According to LDA on r²SCAN+rVV10 geometries, a slab model of the monoclinic ZrO2 (001) surface (P21/c, free-standing, 6 cation layers) (2×1 cell, bare, doped with 1 Ba for Zr and 1 O vacancy per 54 Å² cell, dopants in the second cation layer) (remark: the same calculation in r2SCAN+rVV10 missed its lab check; includes a lasting rearrangement of the host; the doped film is only metastable with the dopants in the middle) has an E_seg(Ba) from mid-film, negative when favorable of -0.693 eV per Ba.